First-principles data

* Hf$_{3}$N$_{2}$O$_{3}$ (space group Cmc2$_{1}$, #36), neutral N$_{\mathrm{i}}$ center, 32-atom cell: r2SCAN+D3(BJ)-ATM theoretical occupied-unoccupied gap 1.160 eV
* kesterite-type CZTSe, W$_{\mathrm{Cu}}$ center (site 1 of 2), 1 in 8: HSE06 hybrid DFT theoretical occupied-unoccupied gap 0.000 eV
* SnSi$_{2}$ (space group P2/m, #10), neutral V$_{\mathrm{Si}}$ center (site 1 of 4), 24-atom cell: HSE06 hybrid DFT theoretical occupied-unoccupied gap 0.000 eV
* LaMoO$_{4}$F (lanthanum fluoride molybdate) (space group C2/m, #12), P$_{\mathrm{O}}$ center (site 1 of 3), 1 in 16: PBEsol0 theoretical occupied-unoccupied gap 2.267 eV, total magnetization of the cell 1 μ_B, largest local magnetic moment (spin contribution) 0.368 μ_B
* Cd5S2Se2Te (space group Cm), Sb substituting for Te, 1 in 4: DFT (PBEsol) (remark: doubtful: it relaxed to a cell whose proportions differ from the given one's by over 8%) theoretical occupied-unoccupied gap 0.000 eV
* Ga$_{3}$Al$_{2}$N$_{2}$P$_{3}$ (space group I-4m2, #119), neutral N$_{\mathrm{P}}$ center (next to 4 Al), 50-atom cell: DFT-LDA theoretical occupied-unoccupied gap 0.000 eV
* LiNbO3-type ZnTiO3 (space group R3c), Cu substituting for Zn, 1 in 8: LDA+U theoretical occupied-unoccupied gap 1.555 eV
* Li$_{2}$VF$_{6}$ (space group P4$_{2}$/mnm, #136), Zn$_{\mathrm{Li}}$ center, 1 in 8: PBE0 theoretical occupied-unoccupied gap 0.465 eV, total magnetization of the cell 5 μ_B, largest local magnetic moment (spin contribution) 1.345 μ_B
* In3GaAsSb3 (space group R3m): DFT (PBEsol) theoretical occupied-unoccupied gap 0.000 eV
* Ga2Al5BAs8 (space group Fmm2), neutral As vacancy (site 2 of 4), 32-atom cell: DFT (PBEsol) theoretical occupied-unoccupied gap 0.000 eV
* Sr2Bi2O5 (space group P21/m), Zn substituting for Bi (site 2 of 2), 1 in 8: PBE0 theoretical occupied-unoccupied gap 2.133 eV, total magnetization of the cell 1 μ_B, largest local magnetic moment (spin contribution) 0.442 μ_B
* Ga$_{6}$AlP$_{6}$As (space group R3m, #160), neutral V$_{\mathrm{Ga}}$ center (site 4 of 6), 42-atom cell: HSE06 hybrid DFT theoretical occupied-unoccupied gap 0.000 eV
* AgH$_{2}$SO$_{5}$ (space group P-1, #2): HSE06 hybrid DFT theoretical occupied-unoccupied gap 0.000 eV
* Si$_{2}$CN$_{4}$ (space group Aea2, #41), Mn$_{\mathrm{Si}}$ center, 12.5% Mn: PBEsol+U+SOC theoretical occupied-unoccupied gap 0.596 eV
* WMo$_{3}$Se$_{6}$Te$_{2}$ (space group P-6m2, #187), P$_{\mathrm{Te}}$ center, 1 in 6: DD-RSH-CAM theoretical occupied-unoccupied gap 0.000 eV
* CsRbLa2O4 (space group P-6m2), neutral Cs vacancy, 32-atom cell: HSE06 hybrid DFT theoretical occupied-unoccupied gap 0.000 eV, total magnetization of the cell 1 μ_B, largest local magnetic moment (spin contribution) 0.088 μ_B